Computed values

Task: estimate the r²SCAN result for silicon-site rhenium (Re_Si) (site 2 of 2) in trigonal palladium silicide (Pd2Si) (P31m, trigonal) (1 in every 9 substituted).
Answer: substitution energy 3.79 eV

Q: What does r²SCAN give for a neutral Au-on-La antisite (next to 2 Au and 4 Pt) in La4Pt3Au (Pm-3m) (32-atom cell, from the pure elements) (remark: doubtful)?
A: The energy of formation is 2.37 eV.